Q: What does r2SCAN+U+rVV10 give for MgNiI4 (P2/m)?
A: The m*_DOS,h is 1.4 m0, the valence band effective density of states N_v at room temperature is 4.2e+19 cm^-3 and the spacing between the uppermost valence band and the next one of like spin is 0.04 eV.